Mg$_2$Sc$_4$SnSi$_3$ (space group Amm2) | SCAN+rVV10 | reflectance (589 nm) 53.29 % | RI at 589 nm 3.216 | k at 589 nm 3.125 | RI at 193 nm 1.358 | k at 193 nm 2.394
PbSi$_2$C$_3$ (space group P3m1), gallium replacing silicon (site 1 of 4), 1 in 12 | DFT (r2SCAN) | reflectance (589 nm) 27.37 % | RI at 589 nm 3.131 | k at 589 nm 0.423 | RI at 193 nm 3.160 | k at 193 nm 2.341
Ir10CoAu (space group C2/m) | DFT (PBEsol) | reflectance (589 nm) 75.87 % | RI at 589 nm 2.877 | RI at 193 nm 0.995
Rh$_4$Cu$_5$ (space group I4/mmm) | DFT (PBEsol) | reflectance (589 nm) 69.85 % | RI at 589 nm 2.811 | k at 589 nm 4.772 | RI at 193 nm 1.067 | k at 193 nm 1.833
K$_2$OsBr$_6$ (space group Fm$\bar{3}$m) | DFT (r2SCAN) | reflectance (589 nm) 11.31 % | RI at 589 nm 1.812 | k at 589 nm 0.514 | RI at 193 nm 1.751 | k at 193 nm 0.739
TiNb$_2$Ge$_2$ (space group P4/mbm) | DFT (PBEsol) | reflectance (589 nm) 51.21 % | RI at 589 nm 3.209 | RI at 193 nm 2.016 | k at 193 nm 2.651
Hf3ScAs2 (space group P-4m2) | DFT (PBEsol) | reflectance (589 nm) 49.41 % | RI at 589 nm 3.280 | k at 589 nm 2.760 | RI at 193 nm 1.967 | k at 193 nm 2.416
Pd3Si4 (space group C2/m) | DFT (PBEsol) | reflectance (589 nm) 53.79 % | RI at 589 nm 3.254 | k at 589 nm 3.174 | k at 193 nm 2.200
Pd$_5$Pt$_7$Al$_4$ (space group Amm2) | TM | reflectance (589 nm) 60.46 % | RI at 589 nm 3.560 | RI at 193 nm 1.691 | k at 193 nm 1.647
Zr$_3$O$_4$ (space group Fmmm) | r2SCAN+rVV10 | reflectance (589 nm) 69.68 % | RI at 589 nm 1.683 | k at 589 nm 3.873 | RI at 193 nm 2.071 | k at 193 nm 0.555
W2CuYO8 (space group No. 2) | DFT (PBEsol) (remark: doubtful: two programs disagree under PBEsol) | reflectance (589 nm) 23.79 % | k at 589 nm 0.695
Mo$_2$Si (space group P$\bar{3}$1m) | DFT (r2SCAN) | reflectance (589 nm) 54.97 % | RI at 589 nm 4.852 | k at 589 nm 2.976 | RI at 193 nm 1.241 | k at 193 nm 2.606
Ba$_2$OsRhO$_6$ (space group R$\bar{3}$) | DFT (r2SCAN) | reflectance (589 nm) 40.78 % | RI at 589 nm 2.065 | k at 589 nm 2.134 | RI at 193 nm 1.570 | k at 193 nm 0.843
Bi2SiO5 (space group Cmc21) | G0W0+BSE | reflectance (589 nm) 13.98 % | RI at 589 nm 2.195
HfTiN$_2$ (space group I4$_1$/amd), neutral nitrogen vacancy, 32-atom cell | DFT (PBEsol) | reflectance (589 nm) 70.67 % | RI at 589 nm 0.973 | k at 589 nm 3.062 | RI at 193 nm 2.295 | k at 193 nm 1.727
Mg$_4$Zr$_2$Ag$_3$AuGa$_4$ (space group Pm) | DFT (PBEsol) | reflectance (589 nm) 50.70 % | RI at 589 nm 3.612 | k at 589 nm 2.834 | RI at 193 nm 0.840 | k at 193 nm 1.860